DFT results

We ran r2SCAN on NiPdAs in P-62m and found that its permittivity at 633 nm (ε1) is 0.47.

When Mn<sub>3</sub>Co<sub>4</sub>Ge in I4/mmm is calculated with r2SCAN, the permittivity at 633 nm (ε1) is 15.

We ran r2SCAN on Pu<sub>3</sub>Pd<sub>4</sub> in R-3 and found that its permittivity at 633 nm (ε1) is -1.6.

When MgIr2Si in P4/mmm is calculated with r2SCAN, the permittivity at 633 nm (ε1) is 0.07.